Calculated properties

When the reaction O-AlEt2* + H2O2 → O-AlEt(OOH)* + C2H6 (co-reactant's ligand exchange; following O-H* + AlEt3 → O-AlEt2* + C2H6; the grafted Al is bonded to one O and one OH of the surface) on α-cristobalite SiO2(101) at a hydroxyl coverage of 4.9 nm⁻² (one OH per silanol Si) (lateral cell size 1.63 nm²) is calculated with HSE06-D3(BJ)//r2SCAN+rVV10 with a CCSD(T) cluster correction (remark: not checked against measurements; includes a rearrangement of the surface), the E_ads before reaction (negative = bound) is -0.85 eV.